DFT results

r²SCAN predicts that Sc₂Te₂S in C2/c has a volume of 26.6 Å³/atom.
PET-MAD-S 1.6 (machine-learned potential) gives SrLaSi₄ in I4̄m2 a volume of 22.1 Å³/atom.
MACE-MPA-0 (machine-learned potential) gives Ti₂CoIr₂CuGa₂ in P4̄m2 an elastic constant C44 of 93.03 GPa, a Poisson's ratio (Hill average) of 0.404, a longitudinal speed of sound in a polycrystal of 4.764 km/s, a transverse speed of sound in a polycrystal of 1.909 km/s and an elastic Debye temperature of 267.4 K.
WC predicts that Sc₆Al₂CO in Fm3̄m has a density of states within about 0.2 eV of the Fermi level of 0.482 states/eV per atom.